{"formula": "Ba₃Au₉Sn₂", "sg": "C2/m", "case": "neutral tin vacancy (V_{Sn}), 28-atom host supercell", "xc": "r²SCAN+SOC", "density of states N(E) averaged over approximately EF ± 0.4 eV [states/eV per atom]": 0.363}
{"formula": "Ba₂YSnO₆", "sg": "Fm-3m", "xc": "HSE06", "density of states N(E) averaged over approximately EF ± 0.4 eV [states/eV per atom]": 0.617, "isotropic shear modulus μ (Hill approximation) [GPa]": 62.10, "VRH Young's modulus [GPa]": 161.0, "C11 [GPa]": 250.1, "C12 [GPa]": 72.25, "C44 [GPa]": 48.67}
{"formula": "V₃WIr₄", "sg": "Imm2", "xc": "BEEF-vdW", "density of states N(E) averaged over approximately EF ± 0.4 eV [states/eV per atom]": 0.724, "enthalpy of mixing ΔH_mix from the Cmmm end members VIr and WIr [meV per atom]": 10.17}
{"formula": "Cd₆SSe₅", "sg": "Cmmm", "xc": "PBEsol", "density of states N(E) averaged over approximately EF ± 0.4 eV [states/eV per atom]": 0.284}